First-principles data

Calculations on the (010) surface of NaAg2TaSeS3 (Pmn21) with r²SCAN+rVV10 yield a surface formation energy of 0.26 J m-2. With DFT-HSE06, we obtain for GeSbTe (P3m1) a theoretical band gap E_g of 0.24 eV. Calculations on Tl2Ag4La4Te9 (C2/m) (temperature: 300) with Boltzmann equation in PET-MAD, on a structure that the potential relaxed and DFT didn't yield an orientationally averaged κ_ph at T = 300 K from the BTE with MLIP force constants of 0.35 W m⁻¹ K⁻¹, a maximum directional lattice thermal conductivity κ_lat at T = 300 K (BTE with MLIP force constants) of 0.50 W m⁻¹ K⁻¹, a LTC in the most thermally resistive direction at 300 K from the phonon Boltzmann equation with MLIP force constants of 0.27 W m⁻¹ K⁻¹, a max/min LTC anisotropy at 300 K (MLIP-BTE) of 1.84, a direction-averaged LTC in the isotopically pure limit at 300 K (MLP-based phonon BTE) of 0.35 W m⁻¹ K⁻¹ and a mean ratio of phonon linewidth to phonon frequency at 300 K from the Boltzmann equation with MLIP force constants of 5.40 %. With AMSET without the carriers' screening of phonons (r²SCAN's bands fitted to HSE06's, with spin-orbit coupling), we obtain for CdZnSbAs (P2_1/c) a relative contribution of polar optical phonons to hole scattering in the pure crystal at 600 K of 97 %, a ratio of the maximum p-type power factor along the best axis to the worst-axis power factor at the same carrier concentration (AMSET, 600 K) of 1.4, a doping-optimised p-type AMSET power factor along the most favourable axis at 600 K of 31.3 μW/(cm K²), an electrical conductivity σ computed with AMSET for 10¹⁹ cm⁻³ hole doping at 600 K of 101 S/cm and a hole mobility at p = 10¹⁹ cm⁻³ and 600 K (AMSET) of 63 cm² V⁻¹ s⁻¹. Calculations on RbFe3Te3 (P21/m) with DFT-r2SCAN yield a density of 5.75 g/cm^3 and a cohesive energy E_c of 3.40 eV atom⁻¹. With DFT-r2SCAN, we obtain for ScAlB4 (P6/mmm) a theoretical band gap E_g of 0.00 eV. Calculations on KMoSbO5 (P21/c) with DFT-HSE06 yield a theoretical band gap E_g of 4.36 eV. Calculations on Lu2MoCo2 (Immm) with DFT-r2SCAN yield a volume of 17.7 Å^3/atom.